First-principles data

Task: estimate the DFT (r2SCAN) result for Mg2BiH [Pnma, no. 62].
Answer: calculated least direct gap 0.99 eV and calculated band gap with spin-orbit coupling 0.64 eV

Task: estimate the hybrid DFT (HSE06) result for CdSnF6 [R-3, no. 148].
Answer: calculated least direct gap 6.25 eV, calculated band gap with spin-orbit coupling 6.24 eV and calculated least direct gap with spin-orbit coupling 6.24 eV

Task: estimate the hybrid DFT (HSE06) result for Gd2O2ICl [P4mm, no. 99].
Answer: calculated least direct gap 4.79 eV and calculated band gap with spin-orbit coupling 4.39 eV

Task: estimate the r2SCAN+U result for MgCoFe2Ti3(PO4)6 [P1, no. 1].
Answer: calculated least direct gap 0.75 eV

Task: estimate the r2SCAN+rVV10 result for PbGe2I6 [R-3m, no. 166].
Answer: calculated least direct gap 2.14 eV and calculated band gap with spin-orbit coupling 1.92 eV

Task: estimate the hybrid DFT (HSE06) result for InBO2 [P41, no. 76].
Answer: calculated least direct gap 2.13 eV and calculated band gap with spin-orbit coupling 2.01 eV

Task: estimate the hybrid DFT (HSE06) result for C9H6F3NOS [P21, no. 4].
Answer: calculated least direct gap 4.34 eV and calculated band gap with spin-orbit coupling 4.34 eV

Q: What does hybrid DFT (HSE06) give for silicon (Si) [C2/m, no. 12]?
A: The calculated least direct gap is 1.10 eV and the calculated band gap with spin-orbit coupling is 0.81 eV.
Measurements on Si (Fd-3m) find a smallest direct gap of 3.4 eV (300 K). Measurements on Si (adamantine, Fd-3m) find a band gap of 1.12 eV (300 K).